Calculated properties

formula	system	method	remark	binding energy E<sub>b</sub> of the molybdenum 3d5/2 level with respect to the Fermi energy after calibration to one experimental line [eV]	ΔBE(Mo 3d5/2) vs. the substrate peak [eV]	Mo 3d5/2 core-level shift excluding final-state screening, relative to the same line of the substrate [eV]	ΔBE_final(Mo 3d5/2) vs. substrate peak [eV]
clean Mo(110) surface	surface Mo atom (bonded to 10 Mo, and to N of the adsorbate; level with the adsorbate-free surface's top heavy atom; one of 2 alike) beside reacted NF3 (split into N (on Mo) and 3 × F (on Mo)), at a coverage of 0.89/nm²	r2SCAN ΔSCF on r2SCAN+rVV10 geometries	its lab check passed, but had no case like this; other products may be lower	227.93	0.03	0.09	-0.06